DFT results

SnNH (P2_13), start: HSE06 by G0W0 from HSE06 -> smallest direct quasiparticle gap from G0W0 on top of HSE06 2.70 eV, minimum direct gap minus fundamental gap (G0W0 on HSE06) 0.00 eV